According to HSE, a Hf–F defect pair (Hf_Al–F_O) in corundum (aluminum(III) oxide) (charge -1, spin 1/2, about C1 symmetry, nucleus: Al with 5 O at 1.81 to 2.05 Å, 2.68 Å from the atom with the most spin) (remark: the isotropic part lacks core polarization) has a principal ²⁷Al hyperfine value (smallest in size) of 210 MHz, a principal ²⁷Al hyperfine value (middle in size) of 211 MHz and a principal ²⁷Al hyperfine value (largest in size) of 253 MHz.
According to PBEsol ΔSCF on HSE06 geometries, an O atom (bonded to 2 Si at 1.62 Å with an angle of 147°; 3.4 Å from the defect's centre; 2.5 Å into the amorphous SiO2 from the Si0.75Ge0.25/SiO2 interface at the channel's upper face) at a Si dangling bond (backed by one Ge, one O and one Si) with added CH3 (charge 0; 0.2 Å into the amorphous SiO2 from the Si0.75Ge0.25/SiO2 interface at the channel's upper face) in a stack of HfO2/SiO2 on Si0.75Ge0.25(001) strained to Si (remark: atoms' shifts narrowly missed their lab check; one small model of the interface; the alloy is an ordered stand-in) has a core-level O 1s binding-energy shift (relative to the same atom without the defect) of 0.01 eV, an initial-state part of the O 1s shift (relative to the same atom without the defect) of 0.08 eV and a final-state (screening) part of the O 1s shift (relative to the same atom without the defect) of -0.07 eV.
According to HSE, B-site Cu in cubic boron monoarsenide (F-43m) (ground-state configuration in each charge state) (remark: not checked against measurements) has a relaxation volume (charge -1, Fermi level at the valence band top) of 11.5 Å³, a relaxation volume (charge -1, Fermi level at the conduction band bottom) of 12.5 Å³, a slope of the formation energy with tensile biaxial strain in the (001) plane (charge -1, Fermi level at the valence band top, minimum over orientations) of -239 meV/%, a slope of the formation energy with tensile biaxial strain in the (001) plane (charge -1, Fermi level at the valence band top, maximum over orientations) of -118 meV/%, a slope of the formation energy with tensile strain under uniaxial stress along [110] (charge -1, Fermi level at the valence band top, minimum over orientations) of -117 meV/% and a slope of the formation energy with tensile strain under uniaxial stress along [110] (charge -1, Fermi level at the valence band top, maximum over orientations) of -58 meV/%.
At the DD-PBE0 on HSE06 geometries level, Ga-site Os in cubic gallium monoarsenide (charge 0, spin 1/2, about C3v symmetry, nucleus: As with 4 Ga at 2.45 to 2.46 Å, 6.24 Å from the atom with the most spin, mean of 3 alike) (remark: sensitive to the k-mesh; the isotropic part lacks core polarization) shows an isotropic ⁷⁵As hyperfine coupling a of 73.8 MHz and an axial ⁷⁵As hyperfine coupling b (A∥ = a + 2b) of 5.82 MHz.
According to ωB97M-V//r²SCAN+rVV10, the reaction O-H* + O-Sb(NMe2)2* → (O)2Sb(NMe2)* + HNMe2 (later ligand exchange; following O-H* + Sb(NMe2)3 → O-Sb(NMe2)2* + HNMe2; the grafted Sb is bonded to one O of the surface) on amorphous SiO2 surface bearing 4.1 OH groups per nm² (1.45 nm² slab cell) (remark: not checked against measurements; may be largely strain; one patch of a glass that a learned potential made) has a reaction energy (to the separated products) of 0.83 eV, a reaction energy (to the adsorbed products, before desorption) of 0.00 eV and a desorption energy of the gaseous product of 0.83 eV.
At the r²SCAN+rVV10 level, the band of the rock of NH2 bonded to Si (2 modes per cell) at the reacting site before the step N-HfCl(NH2)2* + NH3 → N-Hf(NH2)3* + HCl (earlier: HfCl4 binds at N-H and loses Cl as HCl, then NH3 replaces the grafted group's Cl with NH2, releasing HCl (twice)) on β-Si3N4(0001) functionalized with NH2 at 6.0/nm² and NH at 6.0/nm² (lateral cell size 1.5 nm²) (remark: not checked against measurements) shows an infrared intensity (per cell, field normal to the surface) of 4.0 km/mol.
At the PBE0-D3(BJ)/SMD//B3LYP-D4 level, the aqueous cleavage of the Si-Ge bond of SiH-Ge at a corner of a ten-atom cage cut from silicon and capped with H, as on a (111) face, with Si elsewhere (a cluster model of SiGe) by HF2⁻ (3 further explicit waters, etchant at 1 mol/L, associative path) (remark: this method missed its lab check; rough, as its top isn't a saddle; ωB97M-V's barriers for Ge and SiGe are far above those from measured etch rates) shows a Gibbs energy barrier at 25 °C (largest rise from the reactants or any minimum reached first) of 100.2 kJ/mol and a log10 of the Eyring rate per bond in s⁻¹ (25 °C, 1 mol/L of etchant) of -4.8.
According to r²SCAN+rVV10, the etch step H(g) → H (on the site's neighbour Ge), with the surface's Ge-Ge parted (the first reaction of H• near the Ge-Ge back bond of (*Ge)(*Si)(*SiH)GeH) on hydrogen-passivated Si0.5Ge0.5(100)-2×1 surface with a single H bonded to every dimer atom (near the site: one Ge that starts bonded to Si at 2.38, Ge at 2.44, Ge at 2.44 and Ge at 2.46 Å, 1.22 nm² cell) (remark: this method missed its lab check on barriers; another bond may react more easily; no saddle was found; one random arrangement of the alloy; semilocal DFT tends to lower or remove radicals' barriers) has an activation barrier (from the start of the path) of 0.00 eV.
According to RPBE//rev-vdW-DF2, the reaction H2* → 2 H* on Ru(10-15) precovered with 1.2 cymene per nm² (1.69 nm² cell, cymene: p-cymene) has a reverse activation barrier from the separately adsorbed products of 1.07 eV and an energy of the transition state relative to the gas-phase reactant of -0.41 eV.
According to r²SCAN+rVV10//rev-vdW-DF2, the reaction RuCl* + H* → Ru* + HCl* on Al/Ru-terminated RuAl(110) (remark: this method puts whole depositions too far uphill; the slab's lower magnetic state isn't used) has a reaction energy (each species adsorbed separately) of 2.07 eV.
At the rev-vdW-DF2 level, an ordered monolayer of the carboxylic acid C7HF5O2 (R-COOH → RCOO* + H*, R = pentafluorophenyl, H* on a surface anion) on pristine anatase TiO2(101) (2-molecule cell, 3.45 molecules/nm²) shows a mean number of bonds to the surface of 1.5 per molecule and a mean bond length from the molecule's O to the surface's Ti of 2.05 Å.
At the HSE level, an added N atom (bonded to 1 N at 1.08 Å; 0.5 Å into the amorphous InGaZnO4 from the interface) at an O vacancy with 2 N in place of 2 O beside it (charge +6; 0.1 Å into the amorphous Al2O3 from the interface) in a stack of amorphous Al2O3 film on amorphous InGaZnO4 (remark: one small model of the interface; includes a wider rearrangement of the stack; an unsure alignment; atoms move off their sites) shows an intrinsic-atomic-orbital (IAO) charge of N (ground state) of 0.16 e.
According to B2GP-PLYP-D3(BJ)//ωB97X-D3(BJ), gaseous Ti(OMe)4(NHMe2) (name: (dimethylamine)tetramethoxotitanium) (remark: not checked against measurements; DFT may falsely share the charge between the ion's pieces) has an adiabatic ionization energy (the cation is in loosely held pieces) of 7.46 eV.
At the r²SCAN+rVV10//rev-vdW-DF2 level, Si3H8* → SiH3SiH2* + SiH3* on the Ni/Si-terminated NiSi(010) surface (b < a < c) (remark: not checked against measurements; an adsorbate has partly split; a pose with a barely broken bond is lower) shows a reaction energy (each species adsorbed separately) of -1.30 eV.
At the DD-PBE0 level, Cl on O's site in amorphous InGaZnO4 (at an O site originally bonded to Ga at 1.83 Å, Zn at 1.93 Å, Zn at 1.96 Å) (remark: a learned potential made the glass; not checked against measurements; one site in one model; one of its charges may have a lower form; includes a lasting rearrangement of the glass) shows a transition level below conduction band (+1/-1) of -1.14 eV.
At the RPBE//r²SCAN+rVV10 level, the ligand transfer F* + AlCl(CH3)2 → Cl* + AlF(CH3)2, which hands Cl to a top Al atom (originally bonded to 5 F; already with 2 Cl in place of as many F) on five-coordinate site of α-AlF3(01-12) (lateral cell area of 1.92 nm²) (remark: r2SCAN+rVV10 missed its lab check on barriers; a higher saddle may lie on the way; a lower path may exist; other bonds change too; the barrier may be largely the molecule's release from another site; the ligand ends on another atom) shows an overall barrier (largest rise from any state to a later one, desorption included) of 2.58 eV.
At the LAK on r²SCAN geometries level, an O atom (bonded to 3 In; to 4 In without the defect; 3.59 Å from the defect) at interstitial H (charge -1; as a hydroxyl; nearest metals In at 2.6 Å, In at 2.7 Å, In at 2.7 Å, In at 3.0 Å and In at 3.1 Å) in amorphous In-Zn-O with In:Zn = 5:1 (remark: such values missed their lab check; a learned potential made the glass; it may ionize in a larger cell; metals trap two of the electrons, and in HSE06 such forms are almost never as stable as charge +1; includes a lasting rearrangement of the glass) shows a quadrupole coupling C_Q of ¹⁷O of 4.91 MHz.
According to PBEsol on rescaled r²SCAN geometries, an unsupported 1.14-nm-thick nanosheet with (110) faces, made of copper (Fm-3m) (9-atomic-layer slab, ordered F adsorption on the top side at a coverage of 5.5 × 10¹⁴ atoms/cm²) has a density of states at the Fermi level (per atom of the conductor) of 0.328 states/(eV atom).
According to harmonic transition-state theory on r²SCAN+rVV10//rev-vdW-DF2, the reaction AlH3(N(CH3)3)* → AlH2(N(CH3)3)* + H* on Rh(111) precovered with 1.3 hfac per nm² (1.57 nm² cell, hfac: hexafluoroacetylacetonate) (remark: the same calculation in rev-vdW-DF2 missed its lab check on clean surfaces' barriers; the slab's lower magnetic state isn't used; may be too fast, as any rise to the separated fragments isn't counted) has a log10 of the reaction probability per collision from the gas (300 °C, if the layer doesn't block it) of 0.0.
At the r²SCAN level, a freestanding [100]-oriented nanowire, 0.73 nm in diameter, of palladium monosilicide (Pnma) (16 atoms per unit cell, composition Pd8Si8, T = 300 K, transport along the wire axis, projected onto atomic spheres) (remark: partly reconstructed from the ideal cut) shows a share of the ballistic conductance (on the undercoordinated atoms) of 97.0 %.
According to HSE, oxygen vacancy with 2 incorporated hydrogen atoms near the interface of amorphous SiO2 on amorphous InGaZnO4 (2.2 Å into the a-InGaZnO4 from interface 2) (remark: one site in one model; the passivant doesn't stay bonded at the defect; this method missed its lab check) has an isotropic Ga-69 hyperfine coupling of the atom with the most spin (charge state +3) of 2067.7 MHz.
According to r²SCAN, a Ga atom (neighbours O at 1.84, 1.85, 1.86 and 1.91 Å; nearest metal In at 2.92 Å; 3.78 Å from the defect) at an O vacancy holding one H (charge 0; as H on metal; the missing O was bonded to 1 In and 2 Ga; nearest metals Ga at 2.0 Å, Ga at 2.3 Å, In at 2.4 Å, In at 2.7 Å and In at 3.5 Å) in amorphous In-Ga-O with In:Ga = 1:1 (remark: a learned potential made the glass; this form is never the stable one in HSE06) has a net s spin on the atom (in its PAW sphere) of 0.004 electrons, a net p spin on the atom (in its PAW sphere) of 0.007 electrons and a net d spin on the atom (in its PAW sphere) of 0.001 electrons.
At the HSE level, a Sc–Li defect pair (Sc_Ga–Li_Ga) in wurtzite gallium mononitride (P6_3mc) (charge 0, spin 1, about Cs symmetry, nucleus: Li with 4 N at 1.93 to 2.22 Å, part of the defect, 2.22 Å from the atom with the most spin) shows a principal ⁷Li hyperfine value (smallest in size) of -1.74 MHz, a principal ⁷Li hyperfine value (middle in size) of -3.86 MHz and a principal ⁷Li hyperfine value (largest in size) of -7.58 MHz.
At the ωB97M-V/SMD//B3LYP-D4 with no outer waters level, aqueous [Ni(C10H13N2O8)]⁻ (distorted octahedral, triplet, ligand bound by 2 amine N and 4 carboxyl O, protonated at carboxyl O; ligand, in any protonation state: ethylenediaminetetraacetate) shows an intrinsic atomic orbital charge on Ni of 1.32 e, an intrinsic atomic orbital charge on the ethylenediaminetetraacetate ligand of -2.32 e, an intrinsic atomic orbital charge on the most positive H of 0.441 e and a spin population on Ni of 1.72.